We ran HSE on orthorhombic Co2GeS4 (Pnma, No. 62) and found that its theoretical energy band gap is 0.00 eV. We ran r²SCAN on monoclinic CrGeO3(OH) (P21, No. 4) and found that its theoretical energy band gap is 2.92 eV. We ran HSE on LiZn4AlSe6 (P3) and found that its theoretical energy band gap is 2.95 eV. When monoclinic Sb4Te3Se3 (Cm, No. 8) is calculated with HSE, the theoretical energy band gap is 0.31 eV. Experiment gives Sb2Se1.5Te1.5 (alloy) an optical gap of 0.09 eV (optical properties). We ran HSE on tetragonal Rb2UO4 (rubidium uranate) (I4/mmm, No. 139) and found that its theoretical energy band gap is 3.87 eV. When perovskite CaTcO3 is calculated with HSE, the theoretical energy band gap is 2.58 eV. We ran r²SCAN on rhombohedral Ag5Co3F14 (R-3m, No. 166) and found that its theoretical energy band gap is 0.00 eV. When rhombohedral TlAgF4 (R-3m, No. 166) is calculated with HSEsol, the theoretical energy band gap is 1.66 eV. When tetragonal CdCr2Te2 (P-4m2, No. 115) is calculated with HSE, the theoretical energy band gap is 0.00 eV. We ran r²SCAN on tetragonal Nb2Fe (P42/mnm, No. 136) and found that its theoretical energy band gap is 0.00 eV. When orthorhombic Ba2HfOS3 (Immm, No. 71) is calculated with r²SCAN, the theoretical energy band gap is 2.03 eV. We ran r2SCAN+rVV10 on monoclinic Cu3Cr2F17 (C2/m, No. 12) and found that its theoretical energy band gap is 0.25 eV. We ran r²SCAN on cubic LaMo4Sb12 (Im-3, No. 204) and found that its theoretical energy band gap is 0.00 eV. We ran HSE on cubic Ca4TiAs4 (P-43n, No. 218) and found that its theoretical energy band gap is 2.06 eV. We ran r2SCANh on orthorhombic LaTiO2N (lanthanum titanium oxynitride) (Pna21, No. 33) and found that its theoretical energy band gap is 2.81 eV. We ran r²SCAN on Cr6Ru (Cmmm) and found that its theoretical energy band gap is 0.00 eV. When NiGeRuO5 (I4/mmm) is calculated with r2SCAN+U, the theoretical energy band gap is 1.16 eV. When monoclinic MgVO2 (C2/m, No. 12) is calculated with r2SCANh, the theoretical energy band gap is 3.13 eV. When trigonal LuGaO (P-3, No. 147) is calculated with r²SCAN, the theoretical energy band gap is 0.00 eV. When Ba3Ta4TcO15 (P4/mbm) is calculated with r²SCAN, the theoretical energy band gap is 1.43 eV. We ran HSE on alpha-PbO2-type germania and found that its theoretical energy band gap is 4.07 eV. Experiment gives GeO2 (rutile, P42/mnm) an optical gap of 5.35 eV (direct-allowed transition). When orthorhombic BaRuF5 (P212121, No. 19) is calculated with HSE, the theoretical energy band gap is 2.63 eV. When monoclinic Na2CuNiF6 (P21/c, No. 14) is calculated with HSE, the theoretical energy band gap is 4.46 eV. We ran r²SCAN on orthorhombic ZrPt3Si (Cmcm, No. 63) and found that its theoretical energy band gap is 0.00 eV.